crystal; space group; method; result
NaSn4(PO4)3; R3c; r2SCAN+rVV10; "lowest optical vibration at Γ 24 cm⁻¹; highest vibration at Γ, with the longitudinal shift 1120 cm⁻¹; mean frequency of the polar vibrations 97 cm⁻¹"
AgBi2S3Cl; P21/m, #11; r2SCAN+rVV10; "lowest optical vibration at Γ 27 cm⁻¹; highest vibration at Γ, with the longitudinal shift 305 cm⁻¹"
MgIn2Se4; R-3m, #166; r2SCAN+rVV10; "lowest optical vibration at Γ 27 cm⁻¹; highest vibration at Γ, with the longitudinal shift 291 cm⁻¹"
Rb2HgTe2; C2/m; r2SCAN+rVV10; "lowest optical vibration at Γ 14 cm⁻¹; highest vibration at Γ, with the longitudinal shift 216 cm⁻¹"
tetragonal TlInSe2; I4/mcm, #140; r2SCAN+rVV10; "lowest optical vibration at Γ 21 cm⁻¹; highest vibration at Γ, with the longitudinal shift 235 cm⁻¹"
YBr4O(ClO2); Pc, #7; r2SCAN+rVV10; "lowest optical vibration at Γ 21 cm⁻¹; highest vibration at Γ, with the longitudinal shift 829 cm⁻¹"
TlPbSe2; Cmmm; r2SCAN; "lowest optical vibration at Γ 31 cm⁻¹; highest vibration at Γ, without the longitudinal shift 151 cm⁻¹"
Tl2HgGeTe4; I-42m; r2SCAN+rVV10; "lowest optical vibration at Γ 22 cm⁻¹; highest vibration at Γ, with the longitudinal shift 223 cm⁻¹"
Na2CuSbBr6; R3, #146; r2SCAN+rVV10; "lowest optical vibration at Γ 40 cm⁻¹; highest vibration at Γ, with the longitudinal shift 214 cm⁻¹"
Bi4O7; Pnma, #62; r2SCAN+rVV10; "lowest optical vibration at Γ 28 cm⁻¹; highest vibration at Γ, with the longitudinal shift 652 cm⁻¹; mean frequency of the polar vibrations 93 cm⁻¹"
Ho5O7Cl; R-3m, #166; r2SCAN+D4; "lowest optical vibration at Γ 19 cm⁻¹; highest vibration at Γ, with the longitudinal shift 614 cm⁻¹; least principal static permittivity 9.75"
Sn2SiS4; P21, #4; r2SCAN+rVV10; "lowest optical vibration at Γ 29 cm⁻¹; highest vibration at Γ, with the longitudinal shift 559 cm⁻¹"
ReTc5Sn2As12; Fmm2, #42; r2SCAN+rVV10; "lowest optical vibration at Γ 82 cm⁻¹; highest vibration at Γ, with the longitudinal shift 322 cm⁻¹"
NaCuHfSe3; Cmcm, #63; r2SCAN+rVV10; "lowest optical vibration at Γ 42 cm⁻¹; highest vibration at Γ, with the longitudinal shift 233 cm⁻¹; mean frequency of the polar vibrations 63 cm⁻¹"
Ho(IO3)3; R-3, #148; r2SCAN+D4; "lowest optical vibration at Γ 57 cm⁻¹; highest vibration at Γ, with the longitudinal shift 862 cm⁻¹; least principal static permittivity 6.56"
chalcopyrite AgGaS2; I-42d, #122; r2SCAN+rVV10; "lowest optical vibration at Γ 30 cm⁻¹; highest vibration at Γ, with the longitudinal shift 395 cm⁻¹"
K2S3; Cmc21, #36; r2SCAN+rVV10; "lowest optical vibration at Γ 64 cm⁻¹; highest vibration at Γ, with the longitudinal shift 468 cm⁻¹; mean frequency of the polar vibrations 125 cm⁻¹"
Ag2GeS3; Cmc21, #36; r2SCAN+rVV10; "lowest optical vibration at Γ 23 cm⁻¹; highest vibration at Γ, with the longitudinal shift 444 cm⁻¹"
Pb2SeI2; P-3m1, #164; r2SCAN+rVV10; "lowest optical vibration at Γ 39 cm⁻¹; highest vibration at Γ, with the longitudinal shift 150 cm⁻¹; mean frequency of the polar vibrations 54 cm⁻¹"
Cs2CuPSe4; C2, #5; r2SCAN+rVV10; "lowest optical vibration at Γ 24 cm⁻¹; highest vibration at Γ, with the longitudinal shift 435 cm⁻¹"
KBa2Au3; P-3m1, #164; r2SCAN; "lowest optical vibration at Γ 40 cm⁻¹; highest vibration at Γ, without the longitudinal shift 124 cm⁻¹"
Ge7SiAs8Se8; Fdd2, #43; r2SCAN+rVV10; "lowest optical vibration at Γ 26 cm⁻¹; highest vibration at Γ, with the longitudinal shift 436 cm⁻¹"
Zn2(NO3)Cl3; C2, #5; r2SCAN+rVV10; "lowest optical vibration at Γ 53 cm⁻¹; highest vibration at Γ, with the longitudinal shift 1488 cm⁻¹; mean frequency of the polar vibrations 87 cm⁻¹"
K2TiO3; Pna21, #33; r2SCAN+rVV10; "lowest optical vibration at Γ 40 cm⁻¹; highest vibration at Γ, with the longitudinal shift 861 cm⁻¹"
LiClO2; C2/m, #12; r2SCAN+rVV10; "lowest optical vibration at Γ 88 cm⁻¹; highest vibration at Γ, with the longitudinal shift 946 cm⁻¹"
LiSrSb; Pnma, #62; r2SCAN+rVV10; "lowest optical vibration at Γ 64 cm⁻¹; highest vibration at Γ, with the longitudinal shift 349 cm⁻¹"
Mg3P2; R-3c; r2SCAN+rVV10; "lowest optical vibration at Γ 153 cm⁻¹; highest vibration at Γ, with the longitudinal shift 419 cm⁻¹"
ZnSnSe2; R3m; r2SCAN+rVV10; "lowest optical vibration at Γ 39 cm⁻¹; top vibration frequency 230 cm⁻¹"
CsCuZrSe3; Cmcm, #63; r2SCAN+rVV10; "lowest optical vibration at Γ 32 cm⁻¹; highest vibration at Γ, with the longitudinal shift 248 cm⁻¹; mean frequency of the polar vibrations 39 cm⁻¹"
Bi2O3; P-3m1, #164; r2SCAN+rVV10; "lowest optical vibration at Γ -12 cm⁻¹; highest vibration at Γ, with the longitudinal shift 517 cm⁻¹"
WP2H; R-3m; r2SCAN+rVV10; "lowest optical vibration at Γ 55 cm⁻¹; highest vibration at Γ, with the longitudinal shift 2388 cm⁻¹"
RbB2F7; Imm2, #44; r2SCAN+rVV10; "lowest optical vibration at Γ -36 cm⁻¹; highest vibration at Γ, with the longitudinal shift 1302 cm⁻¹"